PET-OMat-S (machine-learned potential) predicts that the CGe3(100) surface in P-4m2, No. 115 (thickness t = 12.7 Å) has a surface energy of 0.65 J/m2.
DFT-PBE gives the PdSi2Ti(100) surface in Pmn21, No. 31 (thickness t = 5.9 Å) a surface energy of 1.15 J/m2.
DFT (LDA) gives the (100) surface of VCoAg in Imm2 (7.4 Å film) (remark: doubtful: it includes the strain energy of another functional's geometry) a surface energy of 2.18 J/m2.
DFT-r2SCAN predicts that the Mn3Pt(0001) surface in P63/mmc, No. 194 (thickness t = 5.9 Å) (remark: doubtful) has a surface energy of 2.97 J/m2.